{"formula": "Ca₂Cu₂Si", "sg": "C2/c", "case": "(010) slab, 11.0 Å film", "xc": "hybrid DFT (HSE06)", "density of states within about 0.2 eV of the Fermi energy [states/eV per atom]": 0.308}
{"formula": "W₆Ag", "sg": "R3̄", "xc": "r2SCAN+rVV10", "density of states within about 0.2 eV of the Fermi energy [states/eV per atom]": 0.523}
{"formula": "MnP-type PtGe", "sg": "Pnma", "case": "(110) slab, 9.4 Å film", "xc": "MS0", "density of states within about 0.2 eV of the Fermi energy [states/eV per atom]": 0.428}
{"formula": "YRhPdZn", "sg": "F-43m", "case": "(110) surface, 11.4 Å film", "xc": "optB86b-vdW", "density of states within about 0.2 eV of the Fermi energy [states/eV per atom]": 0.450}
{"formula": "Zr4IrPt", "sg": "P4/mcc", "case": "(101) surface, 4.2 Å film", "xc": "optB88-vdW", "density of states within about 0.2 eV of the Fermi energy [states/eV per atom]": 1.244}
{"formula": "Fe₄CoAl", "case": "film, in (110) orientation,, about 8 Å thick, with In for the outermost Al", "xc": "AM05", "density of states within about 0.2 eV of the Fermi energy [states/eV per atom]": 0.844, "DOS spin polarization near E_F [%]": -40.45, "maximum spin magnetic moment on a single atom [μB]": 2.706}
{"formula": "Mn3Au4", "sg": "I4/mmm", "xc": "DFT (PBEsol)", "remark": "not the ground state", "density of states within about 0.2 eV of the Fermi energy [states/eV per atom]": 0.597, "DOS spin polarization near E_F [%]": -41.78, "Hill-averaged shear modulus G_H [GPa]": 35.72, "Young's modulus (Voigt–Reuss–Hill average) [GPa]": 98.21, "elastic stiffness coefficient c11 [GPa]": 128.3, "elastic stiffness coefficient c12 [GPa]": 122.1}
{"formula": "MoCo₃Al₂", "sg": "P4/mmm", "xc": "DFT (LDA)", "density of states within about 0.2 eV of the Fermi energy [states/eV per atom]": 0.493}
{"formula": "Hf₄Fe", "case": "film, in (100) orientation,, about 12 Å thick, with Zr for the outermost Hf", "xc": "hybrid DFT (HSE06)", "density of states within about 0.2 eV of the Fermi energy [states/eV per atom]": 0.669}
{"formula": "Mg₂ScSn₃", "sg": "Cmmm", "case": "(010) slab, 7.1 Å film", "xc": "BEEF-vdW", "density of states within about 0.2 eV of the Fermi energy [states/eV per atom]": 0.504}
{"formula": "Au₃In₂Bi₂", "sg": "C2/m", "xc": "DFT (PBEsol)", "density of states within about 0.2 eV of the Fermi energy [states/eV per atom]": 0.396}
{"formula": "RhPd₅", "sg": "Cmmm", "xc": "SG4", "density of states within about 0.2 eV of the Fermi energy [states/eV per atom]": 2.097}
{"formula": "blue gold (AuIn₂)", "case": "(311) slab, 9.9 Å film", "xc": "DFT (PBEsol)", "density of states within about 0.2 eV of the Fermi energy [states/eV per atom]": 0.436}
{"formula": "Pt₂PdSn₆", "sg": "P3̄m1", "case": "(101̄0) slab, 3.9 Å film", "xc": "hybrid DFT (HSE06)", "density of states within about 0.2 eV of the Fermi energy [states/eV per atom]": 0.329}
{"formula": "TiAu2Al", "sg": "P4/mmm", "case": "(110) surface, 8.6 Å film", "xc": "DFT (r2SCAN)", "remark": "doubtful", "density of states within about 0.2 eV of the Fermi energy [states/eV per atom]": 0.521, "DOS spin polarization near E_F [%]": 41.59}
{"formula": "La₂AlSi", "sg": "Pmc2₁", "case": "(010) slab, 12.1 Å film", "xc": "hybrid DFT (HSE06)", "density of states within about 0.2 eV of the Fermi energy [states/eV per atom]": 0.823}
{"formula": "LuPb₂", "sg": "I4/mmm", "xc": "WC", "density of states within about 0.2 eV of the Fermi energy [states/eV per atom]": 0.906, "average Fermi velocity [10⁵ m/s]": 6.162}
{"formula": "Ir₃Se₂Te₄", "sg": "C2/m", "case": "(110) slab, 7.7 Å film", "xc": "N12", "density of states within about 0.2 eV of the Fermi energy [states/eV per atom]": 0.568}
{"formula": "Mn₃Rh", "case": "film, in (111) orientation,, about 8 Å thick, with Ir for the outermost Mn", "xc": "optPBE-vdW", "remark": "doubtful", "density of states within about 0.2 eV of the Fermi energy [states/eV per atom]": 1.220}
{"formula": "ScPt₂In", "sg": "Fm3̄m", "xc": "DFT (LDA)", "density of states within about 0.2 eV of the Fermi energy [states/eV per atom]": 0.461, "average Fermi velocity [10⁵ m/s]": 7.380}
{"formula": "C14 CeOs2", "sg": "P63/mmc", "case": "(10-10) surface, 9.2 Å film", "xc": "DFT (PBEsol)", "density of states within about 0.2 eV of the Fermi energy [states/eV per atom]": 2.138}
{"formula": "Nb₅Mn", "sg": "P4/mmm", "xc": "TM", "density of states within about 0.2 eV of the Fermi energy [states/eV per atom]": 0.969}
{"formula": "Zr₃C", "sg": "R3̄m", "case": "(112̄0) slab, 6.5 Å film", "xc": "hybrid DFT (HSE06)", "density of states within about 0.2 eV of the Fermi energy [states/eV per atom]": 0.787}
{"formula": "Sc₃AsTe", "sg": "P2₁/m", "case": "(100) slab, 12.8 Å film", "xc": "DFT (PBEsol)", "density of states within about 0.2 eV of the Fermi energy [states/eV per atom]": 1.034}
{"formula": "Mg4IrPtSi2", "sg": "P-6m2", "case": "(11-20) surface, 10.5 Å film", "xc": "DFT (PBEsol)", "density of states within about 0.2 eV of the Fermi energy [states/eV per atom]": 0.288}
{"formula": "CrPd5Au6", "sg": "Immm", "case": "(001) surface, 17.9 Å film", "xc": "optPBE-vdW", "remark": "not the ground state", "density of states within about 0.2 eV of the Fermi energy [states/eV per atom]": 0.723, "DOS spin polarization near E_F [%]": 37.45, "maximum spin magnetic moment on a single atom [μB]": 3.447}
{"formula": "UBC", "sg": "Cmcm", "case": "(100) slab, 5.4 Å film", "xc": "DFT (r2SCAN)", "density of states within about 0.2 eV of the Fermi energy [states/eV per atom]": 1.237}
{"formula": "TiTaMoIr", "sg": "F4̄3m", "xc": "DFT (r2SCAN)", "density of states within about 0.2 eV of the Fermi energy [states/eV per atom]": 0.249, "average Fermi velocity [10⁵ m/s]": 4.768}
{"formula": "Ag8Sn3", "sg": "C2/m", "case": "(100) surface, 9.1 Å film", "xc": "DFT (r2SCAN)", "remark": "doubtful", "density of states within about 0.2 eV of the Fermi energy [states/eV per atom]": 0.343}
{"formula": "MgZrZn2", "sg": "Fm-3m", "case": "(110) surface, 6.9 Å film", "xc": "HSEsol", "density of states within about 0.2 eV of the Fermi energy [states/eV per atom]": 0.434}
{"formula": "CaSc₄Zn₅", "sg": "P4/mmm", "case": "(110) slab, 7.1 Å film", "xc": "DFT (LDA)", "density of states within about 0.2 eV of the Fermi energy [states/eV per atom]": 1.001}
{"formula": "MgFe₄Rh₅", "sg": "P4/mmm", "case": "(110) slab, 6.3 Å film", "xc": "hybrid DFT (HSE06)", "density of states within about 0.2 eV of the Fermi energy [states/eV per atom]": 0.323, "DOS spin polarization near E_F [%]": -41.77, "maximum spin magnetic moment on a single atom [μB]": 3.675}